Calculated properties

K2AuH3 (space group No. 15) | r2SCAN | ΔHf: -0.27 eV/atom
CaZnF4 (space group I41/a) | r2SCAN with independent particles and HSE06's gap, at 589 nm | refractive-index anisotropy Δn at 589 nm (when below the direct energy gap): 0.007 | refractive index at 589 nm (for photon energies below the direct gap): 1.48
HfOBr (space group P4/nmm) | r2SCAN+rVV10 | ΔHf: -2.29 eV/atom
Pt5GeP (space group No. 123) | r2SCAN | planar-surface αs: 43 % | plasmonic quality factor −ε1/ε2 at 800 nm: 0.00 | reflectivity R(λ = 800 nm): 56 % | T_vis (daylight, 10 nm thick film): 13 % | absolute reflectance anisotropy between polarizations at 800 nm: 0 points
TaVRu (space group No. 107) | r2SCAN (remark: the magnetic order is undecided) | magnetic moment: 0.00 μB per atom
BaPtCd2 (space group No. 63) | PBEsol | superconducting coherence length in the clean limit: 3116 nm | twice the first moment of the Eliashberg function α²F(ω): 39 meV² | defect-free London length λL: 59 nm | logarithmic average phonon frequency ω_log: 8.4 meV
Cs2LiNbO4 (space group No. 36) | r2SCAN | magnetic moment: 0.00 μB per atom
ZrReBe (space group No. 62), wavelength: 450, thickness: 10 | PBEsol | C*ab: 3 | planar-surface αs: 39 % | T_vis (daylight, 10 nm thick film): 14 % | bandwidth of hyperbolic dispersion: 0.00 eV | absolute reflectance anisotropy between polarizations at 450 nm: 10 points